At the DFT-PBEsol level, LaLuO3 in P3m1 (-1% uniaxial strain along [0001]) shows a low-frequency dielectric constant of 20.9. Experiment gives unstrained LaLuO3 (perovskite, Pnma) a static permittivity of 22 (single crystal).
At the DFT-PBE level, trigonal CaCdZnS3 in P3m1 shows a low-frequency dielectric constant of 9.5.
At the DFT-PBEsol level, hexagonal ZnSe (under biaxial strain of +0.75% in the (0001) plane) (remark: doubtful) shows a low-frequency dielectric constant of 10.1. Measurements on unstrained ZnSe (F-43m) find a static permittivity of 9 (radar frequency).
According to PBE+D3(BJ), hexagonal ordered W0.5Mo0.5Se2 in P-6m2 (under biaxial strain of +1.2% in the (0001) plane) (remark: doubtful) has a low-frequency dielectric constant of 14.1.
At the DFT-PBEsol level, hexagonal LiCaP in P-62m (under biaxial strain of +2% in the (0001) plane) (remark: doubtful) shows a low-frequency dielectric constant of 16.9.
At the PBEsol+D3(BJ)-ATM level, tetragonal LiOH in P4/nmm (-2.4% strain along [110], no Poisson relaxation) shows a low-frequency dielectric constant of 9.6.
At the PBE+U level, trigonal Mg2CdZnO4 in P3m1 (under 1.5 GPa) (remark: doubtful) shows a low-frequency dielectric constant of 8.1.
At the DFT-PBEsol level, tetragonal AlNO4 in I-4 shows a low-frequency dielectric constant of 5.2.
According to r²SCAN+D3(BJ)-ATM, spinel Y2CdS4 in Fd-3m (at 0.5 GPa) has a low-frequency dielectric constant of 12.7.
According to DFT-PBE, rhombohedral CaCdF4 in R-3m (with the lattice vectors of PbCdF4) has a low-frequency dielectric constant of 18.9.
According to DFT-PBE, tetragonal perovskite PbTiO3 (uniaxial [110] strain of +1.5%) has a low-frequency dielectric constant of 35.9. Measurements on unstrained PbTiO3 (perovskite, P4mm) find a static permittivity of 200 (approximate value).
At the DFT-PBEsol level, CdGa2S4 in Fd-3m shows a low-frequency dielectric constant of 15.0. Measurements on CdGa2S4 (I-4) find a static permittivity of 9.6 (along c, 300 K).
According to DFT-PBEsol, orthorhombic ordered Ga0.25Al0.75As in Amm2 (uniaxial [100] strain of +3%) (remark: doubtful: the k-mesh, or the interpolation on it, may be too coarse) has a low-frequency dielectric constant of 12.9.
According to DFT-PBEsol, monoclinic YGaAl2N4 in Cm (with the lattice vectors of InGaAl2N4) has a low-frequency dielectric constant of 10.6.
At the DFT-PBE level, wurtzite AlN in P63mc (at 12 GPa) shows a low-frequency dielectric constant of 8.3. When AlN (wurtzite, P63mc) at ambient pressure is measured, the static permittivity is 8.5 (300 K).
At the DFT-r2SCAN level, hexagonal KSrCO3F in P-6m2 shows a low-frequency dielectric constant of 11.2.